We ran SOGGA on LaLuO3 (P-6m2, no. 187) and found that its hole conductivity effective mass (directional harmonic mean) is 1.739 mₑ, its modulus of rigidity (Hill average) is 39.65 GPa, its Hill-averaged Young's modulus is 106.3 GPa, its second-order elastic constant C11 is 144.2 GPa and its second-order elastic constant C12 is 94.68 GPa.
Measurements on unstrained ZnSe (F-43m) find a band gap of 2.8 eV (0 K). When ZnSe (R3m, no. 160) (+1% biaxial strain in the (0001) plane) is calculated with HSE06, the calculated energy gap is 2.28 eV.
When BeZnCdTe3 (Cc, no. 9) is calculated with SevenNet-l3i5 (machine-learned potential), the lowest optical-branch frequency at the BZ center (negative for an imaginary mode) is 37.63 cm-1.
We ran PET-OMAD-S (machine-learned potential) on LaPt2Al (R-3m, no. 166) and found that its second-order elastic constant C44 is 11.96 GPa, its Poisson's ratio (Voigt–Reuss–Hill average) is 0.407, its polycrystalline longitudinal sound velocity is 3.318 km/s, its transverse wave speed cT in a polycrystalline solid is 1.312 km/s and its Debye temperature derived from elastic moduli is 161.7 K.
We ran r2SCAN on PdPtH6 (R-3, no. 148) (+0.8% biaxial strain in the (10-10) plane) and found that its cell parameter along the c axis is 11.61 Å, its D_calc is 7.407 g cm⁻³, its average nearest-neighbor distance ⟨dNN⟩ is 1.681 Å, its minimum first-shell distance around Pd is 1.720 Å, its longest Pd bond length in the first coordination shell is 1.724 Å and its strain perpendicular to the (10-10) plane is -0.584 %.
We ran HSE06 on ScGeSbTe4 (R3m, no. 160) (+1.5% biaxial strain in the (0001) plane) and found that its calculated lowest direct band-gap energy E_dir is 0.437 eV.
When Li3Au4Zn (P4/mmm, no. 123) is calculated with PBEsol+D3(BJ) (remark: doubtful: it includes the strain energy of another functional's geometry), the E_form is -0.46 eV atom⁻¹.
We ran BEEF-vdW on Ti2SSe2Te (P3m1) and found that its D(E) averaged from about 0.2 eV below to about 0.2 eV above EF is 0.411 states/eV per atom.
We ran PBEsol on SrMgTl2Cl6 (R-3, no. 148) and found that its second-order elastic constant C13 is 17.59 GPa, its second-order elastic constant C33 is 28.70 GPa, its second-order elastic constant C44 is 10.08 GPa, its Poisson's ratio (Voigt–Reuss–Hill average) is 0.348, its polycrystalline longitudinal sound velocity is 2.913 km/s and its transverse wave speed cT in a polycrystalline solid is 1.406 km/s.
When beta-Sn (-0.5% uniaxial strain along [001]) is calculated with r2SCAN, the lowest optical-branch frequency at the BZ center (negative for an imaginary mode) is 47.95 cm-1.
We ran r2SCAN on BaCoF6 (R-3m, no. 166) (remark: without LO-TO splitting) and found that its highest optical phonon frequency at Γ is 569 cm-1.
In experiments on CuAlTe2 (I-42d), the refractive index is 3.3 (chalcopyrite). When CuAlTe2 (I-42d) is calculated with PBEsol (remark: doubtful), the mean electronic dielectric constant ε∞ is 10.11 and the n∞ (orientational average) is 3.180.